Co2Ag2Ir3 in Cm, monoclinic | HSEsol (remark: doubtful: it relaxed to a cell whose proportions differ from the given one's by over 8%) | density of states within about 0.2 eV of the Fermi energy 0.347 states/eV per atom | spin polarization near the Fermi level -1.20 % | maximum atom-resolved spin moment 2.340 μB
Rh2CoPb in I4/mmm, tetragonal, applied [001]–[100] shear of +4.5% | DFT (PBEsol) | density of states within about 0.2 eV of the Fermi energy 1.109 states/eV per atom | Fermi-surface average of v_F 2.485 10⁵ m/s | spin polarization near the Fermi level -54.79 % | maximum atom-resolved spin moment 1.758 μB | E_strain 8.350 meV per atom | shear component of the stress tensor 3.967 GPa